First-principles data

Pb_P (site 1 of 2) in calcium monophosphide (CaP) in P6̄2m (1 in every 18 substituted) was studied in SevenNet-l3i5+D3(BJ) (machine-learned potential), where its energy of substitution equals 2.00 eV. Within DFT (PBEsol), Si_Pt (4-fold site) in Pd₃Pt₂NiGe₃ in Pm (1 in every 8 substituted) is found to have an energy of substitution of 2.01 eV. Within SevenNet-0 (machine-learned potential), Y substituting for Ba (site 1 of 2) in 6H-BaRuO3 in P63/mmc (1 in 6) is found to have an energy of substitution of -1.11 eV. Within DFT (PBEsol), S_N (next to 1 C) in cobalt dicyanamide (CoC₄N₆) in Pnnm (1 in every 24 substituted) is found to have an energy of substitution of 1.28 eV. Within DFT (PBEsol), Ag substituting for In in Sr2AuIn6 in P-3m1 (1 in 36) (remark: doubtful: the k-mesh, or the interpolation on it, may be too coarse) is found to have an energy of substitution of 0.32 eV. Te_P in Ni₅ZnP in P4/mmm (1 in every 4 substituted) was studied in r2SCAN meta-GGA, where its energy of substitution equals 2.74 eV. Ta_Sc in BaSc₂S₃ in P3̄m1 (1 in every 8 substituted) was studied in optB88-vdW, where its energy of substitution equals 3.34 eV. Ge_O (4-fold site) in tristrontium silicate (Sr₃SiO₅) in P4/ncc (1 in every 20 substituted) was studied in MACE-MPA-0 (machine-learned potential), where its energy of substitution equals 8.20 eV. As_Sb in InGa₃P₃Sb in Pmm2 (1 in every 4 substituted) was studied in r2SCAN meta-GGA, where its energy of substitution equals -0.70 eV. Ge_In in Nb₂Ir₂In in P4/mbm (1 in every 6 substituted) was studied in MACE-MPA-0 (machine-learned potential), where its energy of substitution equals 0.17 eV. Within PET-OMat-S (machine-learned potential), Pd_Au in AuCu in Pmma (1 in every 16 substituted) is found to have an energy of substitution of -0.24 eV. Within r2SCAN meta-GGA, Zr substituting for Ta in Ta2VO6 in P42/mnm (1 in 8) (remark: not the ground state) is found to have an energy of substitution of -1.87 eV. Hg_In in BaAuZnIn in R3m (1 in every 8 substituted) was studied in DFT (PBEsol), where its energy of substitution equals -0.04 eV. Within r2SCAN+D3(BJ), I_Se in Be₃ZnSe₄ in P4̄3m (1 in every 32 substituted) (remark: doubtful) is found to have an energy of substitution of 2.99 eV. Sn_Si (site 2 of 7) in ordered Ge₃.₅Si₃.₅C in P1 (1 in every 14 substituted) was studied in MS2 (remark: doubtful: it includes the strain energy of another functional's geometry), where its energy of substitution equals 0.83 eV. Ga_Sn in SnGeS₂Se₂ in P2₁/m (1 in every 4 substituted) was studied in rVV10, where its energy of substitution equals 0.31 eV. Mo_Ni in barium nickelate (BaNiO₃) in P6₃mc (1 in every 6 substituted) was studied in r2SCAN meta-GGA (remark: doubtful), where its energy of substitution equals -4.08 eV. Ga substituting for Zn in VIr2Zn in P4/mmm (1 in 8) was studied in r2SCAN meta-GGA, where its energy of substitution equals -0.52 eV. N_S (site 2 of 3) in enargite (Cu₃AsS₄) (1 in every 16 substituted) was studied in r2SCAN meta-GGA, where its energy of substitution equals 1.90 eV. Within WC, Pt substituting for Li (site 1 of 2) in Li2MgMnF6 in R3 (1 in 8) (remark: doubtful: it includes the strain energy of another functional's geometry) is found to have an energy of substitution of 8.49 eV. N_S (site 3 of 4) in TiSn₃S₈ in P3̄m1 (1 in every 24 substituted) was studied in PET-OMat-S (machine-learned potential) (remark: doubtful: it includes the strain energy of another functional's geometry), where its energy of substitution equals 2.58 eV. Within r2SCAN+D3(BJ)-ATM, Ta substituting for Nb in KNbO3 in Amm2 (1 in 8) is found to have an energy of substitution of -0.73 eV. Hf_W in WMn₄Ru in F4̄3m (1 in every 4 substituted) was studied in r2SCAN+rVV10 (remark: doubtful: it includes the strain energy of another functional's geometry), where its energy of substitution equals -0.38 eV. Within r2SCAN meta-GGA, Ni_Cu in SrAu₂Cu in R3̄m (1 in every 8 substituted) is found to have an energy of substitution of 0.43 eV.